Simulation summary

1. A15 Ta3Sb: PW91 electronic DOS in a window of about ±0.2 eV centered on the Fermi energy 0.349 states/eV per atom
2. NbVC in P3m1, no. 156: SCAN electronic DOS in a window of about ±0.2 eV centered on the Fermi energy 0.413 states/eV per atom, avg. Fermi velocity vF 2.619 10⁵ m/s
3. calcium digermanide (CaGe2) in I4/mmm, no. 139: DFT (LDA) electronic DOS in a window of about ±0.2 eV centered on the Fermi energy 0.473 states/eV per atom, avg. Fermi velocity vF 5.954 10⁵ m/s
4. hcp yttrium: DFT (r2SCAN) electronic DOS in a window of about ±0.2 eV centered on the Fermi energy 1.869 states/eV per atom, Drude plasma energy ħω_p averaged over directions 3.919 eV, intraband plasma frequency ωp (E ∥ ab) 3.223 eV, c-axis Drude plasma frequency 5.030 eV, orientation-averaged ρλ product 10.77 10⁻¹⁶ Ω m², in-plane ρλ product 16.38 10⁻¹⁶ Ω m²
5. perovskite Ti3AlC, (001) plane strained biaxially by -2.25%: DFT (PBEsol) electronic DOS in a window of about ±0.2 eV centered on the Fermi energy 0.589 states/eV per atom, Drude plasma energy ħω_p averaged over directions 3.200 eV, intraband plasma frequency ωp (E ∥ ab) 3.049 eV, c-axis Drude plasma frequency 3.483 eV, orientation-averaged ρλ product 15.14 10⁻¹⁶ Ω m², in-plane ρλ product 16.50 10⁻¹⁶ Ω m²
6. ε-hafnium(II) hydride in I4/mmm, no. 139: DFT (LDA) electronic DOS in a window of about ±0.2 eV centered on the Fermi energy 0.164 states/eV per atom, avg. Fermi velocity vF 5.136 10⁵ m/s, shear modulus (VRH average) 37.61 GPa, Hill-averaged Young's modulus 104.8 GPa, stiffness matrix element C11 271.1 GPa, stiffness matrix element C12 116.5 GPa
7. OsO2 in P42/mnm, at 10 GPa: WC electronic DOS in a window of about ±0.2 eV centered on the Fermi energy 0.433 states/eV per atom
8. dirhodium phosphide (Rh2P) in Fm-3m, no. 225: DFT (PBEsol) electronic DOS in a window of about ±0.2 eV centered on the Fermi energy 0.303 states/eV per atom, avg. Fermi velocity vF 8.941 10⁵ m/s, Drude plasma energy ħω_p averaged over directions 6.776 eV, orientation-averaged ρλ product 9.609 10⁻¹⁶ Ω m²